DFT results

## Co2 Cr1 Sb2 Ti1 in R3m, rhombohedral, +1.5% uniaxial strain along [11-20], other dimensions held
SevenNet-0 (machine-learned potential) results
strain energy per atom: 1.780 meV atom⁻¹
σ (uniaxial, tension positive): 2.281 GPa

## Ba2 Bi1 O6 Ta1 in I4/m, tetragonal, -1.2% uniaxial strain along [001]
r2SCAN meta-GGA results
strain energy per atom: 1.693 meV atom⁻¹
σ (uniaxial, tension positive): -2.925 GPa

## Mg2 O3 Zn1 in P-3m1, trigonal, +1.6% uniaxial strain along [1-100], other dimensions held
rigid-ion Morse (force field) results
strain energy per atom: 2.294 meV atom⁻¹
σ (uniaxial, tension positive): 4.823 GPa

## Ag1 Mo4 in Fmmm, orthorhombic, +3% uniaxial strain along [010], other dimensions held
PET-MAD-S 1.6 (machine-learned potential) results
strain energy per atom: 11.87 meV atom⁻¹
σ (uniaxial, tension positive): 7.708 GPa

## Hf1 O6 Sr2 Ti1 in Amm2, orthorhombic, +1.5% biaxial strain in the (001) plane
DFT-LDA results
strain energy per atom: 5.639 meV atom⁻¹
mean in-plane stress (negative in compression): 4.891 GPa

## Hf3TiS8, sheet, +2% biaxial strain in its plane
DFT (PBEsol) results
strain energy per atom: 8.547 meV atom⁻¹
mean in-plane stress (σxx + σyy)/2 (negative in compression): 1.810 N/m

## Ge3 Sn2 Te5 in C2/m, monoclinic, +3.6% shear strain between [100] and [010]
DFT (PBE) results
strain energy per atom: 6.847 meV atom⁻¹
shear stress τ: 2.088 GPa

## Ge3 Si2 in R3m, rhombohedral, -2.4% biaxial strain in the (0001) plane, other dimensions held
Tersoff (force field) results
strain energy per atom: 17.51 meV atom⁻¹
mean in-plane stress (negative in compression): -5.707 GPa

## Ir5 Sn7 in I4mm, tetragonal, +1.5% uniaxial strain along [001]
MACE-MPA-0 (machine-learned potential) results
strain energy per atom: 2.090 meV atom⁻¹
σ (uniaxial, tension positive): 2.208 GPa

## AlScTa2O8 in P2, +3% uniaxial strain along [001]
SevenNet-l3i5 (machine-learned potential) results
strain energy per atom: 7.484 meV atom⁻¹
σ (uniaxial, tension positive): 7.261 GPa

## Mo2 S1 Se2 Te1 in P3m1, trigonal, -0.75% biaxial strain in the (0001) plane
PET-MAD-S 1.6+D3(BJ) (machine-learned potential) results
strain energy per atom: 1.357 meV atom⁻¹
mean in-plane stress (negative in compression): -1.372 GPa

## YSc2In2N5 in Cm, +1% biaxial strain in the (001) plane
SevenNet-0 (machine-learned potential) results
strain energy per atom: 2.184 meV atom⁻¹
mean in-plane stress (negative in compression): 2.684 GPa

## SnSi3O8 in Cmmm, +2.4% uniaxial strain along [100], other dimensions held
DFT (PBEsol) results
strain energy per atom: 7.811 meV atom⁻¹
σ (uniaxial, tension positive): 11.93 GPa

## trigonal tellurium in P3_121, trigonal, +2% biaxial strain in the (0001) plane
DFT-LDA results
strain energy per atom: 3.541 meV atom⁻¹
mean in-plane stress (negative in compression): 0.880 GPa

## Fe7Co5Ni2 in P2/m, +2% uniaxial strain along [001], other dimensions held
EAM (force field) results
strain energy per atom: 3.197 meV atom⁻¹
σ (uniaxial, tension positive): 4.425 GPa

## zirconium nitride bromide, nanosheet, -1% biaxial strain in its plane
PET-OMAD-S+D3(BJ) (machine-learned potential) results
strain energy per atom: 2.819 meV atom⁻¹
mean in-plane stress (σxx + σyy)/2 (negative in compression): -2.491 N/m